DFT results

When a surface Co atom (bonded to 7 Si, and to S of the adsorbate; 0.5 Å below the adsorbate-free surface's top heavy atom) beside reacted H2S (split into SH (on Co and Si) and H (on Co)) on uncovered (111) face of CoSi2 with a terminal silicon–cobalt–silicon trilayer (0.91 nm⁻² coverage) is calculated with PBEsol ΔSCF on r²SCAN+rVV10 geometries (remark: its lab check passed, but had no case like this; other products may be lower), the Co 2p3/2 BE shift from the substrate signal is -0.17 eV. When a surface Co atom (bonded to H and 9 Co; level with the adsorbate-free surface's top heavy atom; one of 2 alike) beside reacted PhSH (split into C6H5S (on Co) and H (on Co)) on bare (0001)-oriented cobalt surface (1.19 nm⁻² coverage) is calculated with r²SCAN ΔSCF on r²SCAN+rVV10 geometries (remark: its lab check passed, but had no case like this; other products may be lower; about the mean of a spin-split line), the Co 2p3/2 BE shift from the substrate signal is -0.04 eV, the initial-state Co 2p3/2 chemical shift referenced to the substrate signal is -0.06 eV and the core-hole screening contribution to the Co 2p3/2 BE shift relative to the substrate signal is 0.02 eV.